Calculated properties

The reaction Mg* + 2 F* + 2 PEt3(g) → Mg vacancy + MgF2(PEt3)2(g) at a top Mg atom (originally bonded to 5 F) on MgF₂(110) surface (1.58 nm² cell) was studied in ωB97M-V//r²SCAN+rVV10 (remark: not checked against measurements), where its overall reaction energy per atom removed equals 3.91 eV.